DFT results

r2SCAN + SOC gives monoclinic Hg₂SBrCl [#12] a VB spin splitting of 0.00 meV, a valence-band spin-splitting coefficient α of 0.00 eV Å, a SOC-induced conduction-band spin splitting of 0.00 meV and a spin-splitting parameter α of the conduction band of 0.00 eV Å.